Simulation summary

formula; case; functional; remark; result
uncoated RuAl(110) substrate; ordered monolayer of the carboxylic acid C12H24O3 (R-COOH → RCOO* + ½ H2, R = 11-hydroxyundecyl), Γ = 3.99 molecules nm⁻², 1/cell; rev-vdW-DF2; r2SCAN+rVV10's magnetism here may be an artefact; "number of gauche bonds in the tails 0 per cell; mean number of bonds to the surface 2 per molecule; mean bond length from the molecule's O to the surface's Ru 2.11 Å"
uncoated AlN(10-10) substrate; ordered monolayer of the carboxylic acid C13H26O2 (R-COOH → RCOO* + H*, R = dodecyl, H* on a surface anion), Γ = 3.24 molecules nm⁻², 1/cell; rev-vdW-DF2; -; "number of gauche bonds in the tails 0 per cell; mean number of bonds to the surface 2 per molecule; mean bond length from the molecule's O to the surface's Al 1.89 Å"
bare Pt(111) surface; ordered monolayer of the alkyne C10H18 (R-C≡CH → RCC* + ½ H2, R = octyl), Γ = 3.75 molecules nm⁻², 1/cell; rev-vdW-DF2; -; "number of gauche bonds in the tails 0 per cell; mean number of bonds to the surface 4 per molecule; mean bond length from the molecule's C to the surface's Pt 2.08 Å"
bare α-Al2O3(1-102) slab; ordered monolayer of the amine C10H6F17N (R-NH2 → RNH2*, R = 1H,1H,2H,2H-perfluorodecyl), Γ = 3.08 molecules nm⁻², 3/cell; rev-vdW-DF2; -; "number of gauche bonds in the tails 1 per cell; mean number of bonds to the surface 1 per molecule; mean bond length from the molecule's N to the surface's Al 2.02 Å"
bare rutile GeO2(110); ordered monolayer of the phosphonic acid C12H27O3P (R-PO(OH)2 → RPO3H* + H*, R = dodecyl, H* on a surface anion), 4.2 molecules per nm², 3 per cell; rev-vdW-DF2; "sensitive to the slab's thickness; not every molecule is bonded to the surface; a proton has passed between the heads, so the equation gives their average form"; "number of gauche bonds in the tails 0 per cell; mean number of bonds to the surface 1.33 per molecule; mean bond length from the molecule's O to the surface's Ge 1.94 Å"
bare Rh(111) surface; ordered monolayer of the phosphonic acid C8H19O3P (R-PO(OH)2 → RPO3H* + ½ H2, R = octyl), Γ = 4.02 molecules nm⁻², 1/cell; rev-vdW-DF2; -; "number of gauche bonds in the tails 0 per cell; mean number of bonds to the surface 2 per molecule; mean bond length from the molecule's O to the surface's Rh 2.13 Å"
bare Ir(111) surface; ordered monolayer of the phosphonic acid C18H39O3P (R-PO(OH)2 → RPO3* + H2, R = octadecyl), Γ = 3.93 molecules nm⁻², 1/cell; rev-vdW-DF2; -; "number of gauche bonds in the tails 0 per cell; mean number of bonds to the surface 3 per molecule; mean bond length from the molecule's O to the surface's Ir 2.07 Å"
bare Ag(111); ordered monolayer of the amine C4H11N (R-NH2 → RNH2*, R = butyl), 4.63 molecules per nm², 1 per cell; rev-vdW-DF2; -; "number of gauche bonds in the tails 0 per cell; mean number of bonds to the surface 1 per molecule; bond length from the molecule's N to the surface's Ag 2.49 Å"